First-principles data

Crystal & System & Functional & Average Ni–N bond distance to the ligand ring [Å] & Average Ni–N(amino) bond distance [Å] & Mean Ni–O_carboxyl distance [Å] & ⟨r(Ni–OH2)⟩ [Å] & Number of H-bonds donated by the solute to the outer waters & Total number of HBs accepted from the outer solvating waters \\
\hline
aqueous [Ni(C6H8N3O2)(H2O)3]⁺ ion & octahedral, triplet, ligand bound by 1 amine N, 1 carboxyl O and 1 ring N, protonated at ring N; ligand, in any protonation state: L-histidinate & B3LYP-D4/C-PCM with 12 explicit outer waters & 2.063 & 2.079 & 2.095 & 2.127 & 7 & 5 \\